Simulation summary

PBEsol on HSE06 geometries gives La on Zr's site next to Y on Zr's site in HfZrO4 (Pc) (polar orthorhombic phase, Hf and Zr in alternate (001) planes, charge -1, spin 1/2, about C1 symmetry, nucleus: La with 8 O at 2.29 to 2.94 Å, part of the defect, 2.29 Å from the atom with the most spin) (remark: this charge is never the stable one; the isotropic part lacks core polarization) a ¹³⁹La Fermi contact hyperfine coupling of 80.2 MHz and a ¹³⁹La dipolar hyperfine term A<sub>dip</sub> (A∥ = A<sub>iso</sub> + 2A_dip) of 57.7 MHz.
TASK predicts that interstitial H near the interface of SiO2 on relaxed Si0.5Ge0.5(001) (1.0 Å into the amorphous SiO2 from interface 2, bonded to 1 Ge + 1 Si at charge +1, bonded to 1 Si at charge -1) (remark: one site in one model; shallow levels aren't counted) has a stable defect charge at E<sub>F</sub> − E<sub>V</sub> = 0, with E<sub>V</sub> that of Si<sub>0.5</sub>Ge<sub>0.5</sub> of 1 e and a stable charge state at the CBM of Si<sub>0.5</sub>Ge<sub>0.5</sub> of -1 e.
RPBE//rev-vdW-DF2 gives SiHCl3 adsorbed on Si-terminated IrSi(011) (axes b < a < c) precovered with 7.6 Si per nm² (1.57 nm² cell) (remark: the same calculation in rev-vdW-DF2 missed its lab check on clean surfaces) an E<sub>ad</sub> (negative = bound) of 0.27 eV and a weakening of adsorption relative to the clean surface (positive if weaker) of 0.02 eV.
DFT (r2SCAN) gives an O atom (bonded to 1 In and 2 Ga; 2.69 Å from the defect) at interstitial H (charge +1; as a hydroxyl; nearest metals Ga at 2.4 Å, Ga at 2.4 Å, Ga at 2.4 Å, In at 2.8 Å and In at 2.9 Å) in amorphous In-Ga oxide (In:Ga = 2:1) (remark: such values missed their lab check; a learned potential made the glass) a ¹⁷O quadrupolar coupling constant C_Q of 4.47 MHz and a η (EFG) of 0.54.
rev-vdW-DF2 predicts that the band of the symmetric stretch of H bonded to B and Ru (the higher in wavenumber of 2 such; one mode per cell) at the reacting site after the step BH3 → BH2* + H* on pristine Ru(0001) (1.0 nm² per periodic cell) (remark: such values missed their lab check in r2SCAN+rVV10; the product may have lower forms) has a harm. freq. of 1896 cm-1.
r²SCAN on HSE06 geometries predicts that La incorporated on the Zr sublattice complexed with Nb incorporated on the Zr sublattice in monoclinic zirconium oxide (P2<sub>1</sub>/c) (charge +1, spin 1/2, about C1 symmetry, nucleus: Zr with 7 O at 2.01 to 2.50 Å, 2.21 Å from the atom with the most spin) (remark: a lower, rearranged state exists) has an e²qQ/h (⁹¹Zr) of -54.1 MHz and a Voronoi spin population of the atom of -0.014 electrons.
RPBE on r²SCAN geometries gives Co impurity in dinickel silicide (Pnma) (chemical potentials bounded by the elemental phases or spontaneous vacancy formation, competing compounds not considered) (remark: the same calculation in r2SCAN missed its lab check) an equilibrium activation energy for diffusion by the Ni vacancy mechanism, relative to its most stable site (Ni-rich limit) of 2.30 eV and an equilibrium E<sub>a</sub> for Ni-vacancy-assisted diffusion from the ground-state site, Si-rich of 1.52 eV.
r²SCAN+rVV10 gives HfO<sub>2</sub>:La (Pca2₁, 6.25% cation-site substitution, 1.56% of O sites vacant for charge balance) (uniform cation-plane-crossing switching path through Pbcm (oxygen crosses), (001) film, ε<sub>biax</sub> = -3%, one quasirandom Hf<sub>30</sub>La<sub>2</sub>O<sub>63</sub> cell) (remark: not checked against measurements) a ferroelectric switching energy barrier of 117.1 meV per formula unit, an end-point energy difference of the switching path (final minus initial) at fixed dopant arrangement of 6.6 meV per formula unit and a half the switched polarization along c of 63.8 μC cm⁻².